Computed values

Task: estimate the PBEsol on r2SCAN+rVV10 geometries result for a free-standing (101) film of 3 cation layers cut from tetragonal (P42/nmc) Hf0.5Zr0.5O2 (indexed on a 3.6 × 3.6 × 5.2 Å cell, Hf and Zr in alternate planes, in-plane lattice relaxed, with areas as cut, bare) (remark: not checked against measurements).
Answer: energy of the parent bulk crystal relative to the bulk monoclinic (P21/c) phase 106.6 meV per cation

Q: What does r2SCAN+rVV10 give for an unsupported (101) nanosheet comprising 8 cationic layers of orthorhombic Pca21-ZrO2 (polar axis c, with 1 × (O²⁻ added on the positive face and O²⁻ taken off on the negative face) per 37 Å² cell) (remark: not checked against measurements)?
A: The energy of the parent bulk crystal relative to the bulk monoclinic (P21/c) phase is 34.8 meV per cation, the vacuum level step across the film (positive-polarization side minus negative-polarization side) is 1.21 eV and the change in ionization potential relative to the bare film (from the bulk VBM, averaged over both surfaces) is -0.64 eV.

Task: estimate the one-shot HSE06 on r2SCAN+rVV10 orbitals and geometries result for an isolated slab with 2 metal-atom layers built from bulk non-polar Pbcn HfO2 in the (001) orientation (Miller indices referred to a 4.9 × 5.7 × 5.2 Å cell, clean surface) (remark: not checked against measurements).
Answer: energy of the parent bulk crystal relative to the bulk monoclinic (P21/c) phase 65.4 meV per cation